- free-standing (110) slab of monoclinic (P21/c) ZrO2 with 8 cation layers, 2 N substituted for 3 O, 1× per 39 Å² surface cell on each side: r2SCAN+rVV10 (remark: not checked against measurements; the k-mesh can miss a band edge) electron affinity E_vac − E_C (bulk E_C, avg. of both faces) 1.75 eV
- HCHO on the Ru(0001) surface covered by one monolayer of H occupying fcc threefold hollows, 0.99 intact molecules per nm²: vdW-DF2 (remark: not checked against measurements; at best metastable, as a reacted form is lower in r2SCAN+rVV10) adsorption energy (negative if bound) -0.19 eV